DFT results

Q: What does PBEsol on HSE06 geometries give for a pair made of interstitial N and interstitial O in elemental silicon (charge 0, spin 1/2, about Cs symmetry, nucleus: Si with 1 N at 1.75 Å and 3 Si at 2.32 to 2.42 Å, 2.72 Å from the atom with the most spin) (remark: this charge is never the stable one; the isotropic part lacks core polarization)?
A: The A_iso(²⁹Si) is -37.9 MHz and the silicon-29 dipolar hyperfine coupling constant (A∥ − A_iso)/2 is -1.12 MHz.